DFT results

HISS + one-dimensional multiphonon theory with HSE06 coupling predicts that the Vac_Al defect in α-Al₂O₃ [R3̄c, #167] (M_tot = 1 μ_B at q = -2, M_tot = 0 μ_B at q = -3) (remark: the carrier changes its orbital on the way; from an extrapolated curve; near or past the s-wave limit, so it only shows fast capture; depends on where the coupling is taken; such values missed their lab check badly, and real capture can be far faster) has a σp (direct multiphonon, 300 K, q = -3) of 8.9e-14 cm².

HSE06 + one-dimensional multiphonon theory predicts that the Al_Zn–Vac_O complex in InGaZnO₄ [P2/m, #10] (ordered cations, at the O site with nearest neighbours 3 In + 1 Zn (d_avg = 2.12 Å), spin moment 0 μB in the +3 charge state and 1 μB in the +2 charge state) (remark: one charge is never the lowest (negative U); the pair isn't bound at some charges; from an extrapolated curve; near or past the s-wave limit, so it only shows fast capture; such values missed their lab check badly, and real capture can be far faster) has a direct multiphonon-emission cross section for conduction-band electron capture at 300 K, q = +3 of 7.6e-12 cm², a direct multiphonon-emission cross section for conduction-band electron capture at 150 K, q = +3 of 1.5e-11 cm², a direct multiphonon-emission cross section for conduction-band electron capture at 450 K, q = +3 of 5e-12 cm², an electron capture coefficient Cn at 300 K by direct multiphonon capture, initial charge state +3 of 0.00018 cm³/s and an apparent activation energy for thermally activated electron capture, from σn(T) near 300 K, capture at charge +3 of -0.03 eV.